Calculated properties

1. amorphous In-Ga-Zn oxide (In:Ga:Zn = 5:1:6), O atom (bonded to 3 In and 1 Zn; 3.66 Å from the defect) at an O vacancy (charge 0; the missing O was bonded to 1 In, 1 Ga and 2 Zn; nearest metals Ga at 1.4 Å, Zn at 1.6 Å, Zn at 1.7 Å, In at 2.7 Å and Zn at 3.3 Å): HSE06 on r2SCAN geometries (remark: such values missed their lab check; a learned potential made the glass) nuclear quadrupole coupling constant C_Q of ¹⁷O -2.17 MHz
2. the gas-phase protolysis Ni(Me-amd)2 + N2H4 → Ni(Me-amd)(NH2NH) + HMe-amd, HMe-amd: N,N'-dimethylacetamidine, Me-amd: N,N'-dimethylacetamidinate: PW6B95-D3(BJ)//ωB97X-D3(BJ) (remark: the same calculation in ωB97M-V missed its lab check on activation energies; the saddle lies below the separated products) enthalpy of the singlet transition state relative to the separated reactants at 298 K -23.2 kJ mol⁻¹